K2CoO2 (space group Pnma); r2SCAN; formation energy: -1.34 eV/atom
Na3NiF6 (space group C2/m); r2SCAN+U (remark: the magnetic order is undecided); largest atomic moment: 1.74 μB; magnetisation: 0.09 T; lead of parallel spins over the best other order: 0.0 meV per magnetic atom
LiMnGe2O6 (space group C2/c); r2SCAN+U; magnetic moment: 0.40 μB/atom
tetragonal LaFeAsO; r2SCAN; density: 6.48 g/cm³; energy above competing phases: -93 meV/atom; cohesive energy: 5.59 eV/atom
half-Heusler HfPtPb; r2SCAN+rVV10; shear modulus: 61 GPa; Young's modulus: 161 GPa
delafossite AgInO2 (space group R-3m); r2SCAN+rVV10; bulk modulus: 132 GPa
Ca3Mg3N4 (space group P3m1); DD-RSH-CAM; calculated band gap: 2.58 eV
Dy2PdPt3In2 (space group R3m); PBE; formation energy: -0.90 eV/atom
Cs3MnO4 (space group P21/m); r2SCAN+U (remark: the magnetic order is undecided); largest atomic moment: 1.55 μB; magnetisation: 0.00 T; lead of parallel spins over the best other order: 0.0 meV per magnetic atom
YBeO2F (space group C2221); HSE06; calculated band gap: 5.43 eV
KCuZrTe3 (space group Cmcm); r2SCAN; volume: 29.8 Å³/atom
ordered BeBr0.5Cl1.5 (space group P21); HSE06; magnetic moment: 0.00 μB/atom